DFT results

reactant adduct in the vapor-phase protolysis step WBr5 + CH3CH2OH → W(CH3CH2O)Br4 + HBr, in the doublet electronic state
functional: ωB97X-D3(BJ)
W–Br separation for the bond that undergoes scission in the reaction: 2.47 Å
Mayer bond order (MBO) of the W–Br bond cleaved during the reaction: 1.03
H–O separation for the bond that undergoes scission in the reaction: 0.97 Å
Mayer bond order (MBO) of the H–O bond cleaved during the reaction: 0.92
W-O bond distance (bond that forms during the reaction): 2.25 Å
Mayer bond index of the W-O bond that the reaction creates: 0.37

the gas-phase protolysis WBr4I + HI → WBr3I2 + HBr
functional: ωB97X-D3(BJ)
internuclear separation of the reacting W–Br bond in the first reactant: 2.37 Å
first-reactant Mayer bond order for the W–Br bond that undergoes reaction: 1.21
q_Hirshfeld(W) in the first reactant: 0.35 e
length of the hydrogen–iodine bond that reacts in the second reactant: 1.61 Å
MBO(H–I) for the reacting bond in the second reactant: 0.99